Calculated properties

Crystal  Space group  Functional  Bulk modulus [GPa]
CuGeSe3  C2/m  r2SCAN+rVV10  34
Os4P12Pr  Im-3  DFT-r2SCAN  187